Sr:Hf0.5Zr0.5O2 in the antipolar Pbca phase, 6.25 cation% Sr, with compensating V_O on 3.12% of O sites, clamped to the polar phase's (111) plane at +2% biaxial strain, in its own lowest orientation, one quasi-random Hf15Zr15Sr2O62 cell by r²SCAN+rVV10 => mean Sr charge state from Bader partitioning, positive for electron loss 1.61 e, mean Hf charge state from Bader partitioning, positive for electron loss 2.72 e, mean Zr charge state from Bader partitioning, positive for electron loss 2.68 e, mean O charge state from Bader partitioning, positive for electron loss -1.36 e